Calculated properties

We ran PBE0-D3(BJ)//ωB97X-D3(BJ) on the gas-phase dissociative electron attachment e⁻ + Rh(hfac)(cod) → Rh(cod) + hfac⁻ (cod: 1,5-cyclooctadiene, hfac: hexafluoroacetylacetonato) (remark: not checked against measurements) and found that its thermochemical threshold energy at 0 K is 0.67 eV.
When the gas-phase dissociative ionization e⁻ + MoCpCl → MoCl⁺ + Cp + 2 e⁻ is calculated with PBE0-D3(BJ)//ωB97X-D3(BJ) (remark: not checked against measurements), the thermochemical threshold energy at 0 K is 11.87 eV.
We ran B2GP-PLYP-D3(BJ)//ωB97X-D3(BJ) on the gas-phase dissociative ionization e⁻ + SnH3(NiPr2) → SnH2(NiPr2)⁺ + H + 2 e⁻ (remark: not checked against measurements) and found that its thermochemical threshold energy at 0 K is 9.17 eV.
We ran B2GP-PLYP-D3(BJ)//ωB97X-D3(BJ) on the gas-phase ion-pair formation e⁻ + RuEt(CO)2 → RuEt(CO)⁻ + CO⁺ + e⁻ (remark: not checked against measurements; a ground state's spin is unsure) and found that its thermochemical threshold energy at 0 K is 14.70 eV.
When the gas-phase dissociative ionization e⁻ + Rh(CO)(PMe3) → Rh(PMe3)⁺ + CO + 2 e⁻ is calculated with PBE0-D3(BJ)//ωB97X-D3(BJ) (remark: not checked against measurements), the thermochemical threshold energy at 0 K is 7.90 eV.
We ran PBE0-D3(BJ)//ωB97X-D3(BJ) on the gas-phase dissociative ionization e⁻ + GaMe(SiMe3) → GaMe⁺ + SiMe3 + 2 e⁻ (remark: not checked against measurements) and found that its thermochemical threshold energy at 0 K is 9.01 eV.
We ran CCSD(T)//ωB97X-D3(BJ) on the gas-phase DI channel e⁻ + FeH2(CO) → 2e⁻ + FeH(CO)⁺ + H (remark: not checked against measurements; a ground state's spin is unsure) and found that its thermochemical threshold energy at 0 K is 9.65 eV.
We ran ωB97M-V//ωB97X-D3(BJ) on the gas-phase dissociative ionization e⁻ + LaCl3(PH3) → LaCl3 + PH3⁺ + 2 e⁻ (remark: not checked against measurements) and found that its thermochemical threshold energy at 0 K is 10.48 eV.